According to MACE-MPA-0 (machine-learned potential), a Ga_Mg center in KMgAs (space group P6_3mc) (sublattice concentration 1/8) has a substitution energy E_sub of 0.34 eV.

At the PBEsol0 level, Al2CTe (space group R3m) shows a calculated maximum bandgap in the neighbourhood of the Fermi energy of 1.112 eV and a calculated energy separation between the highest filled and lowest empty states of 1.112 eV.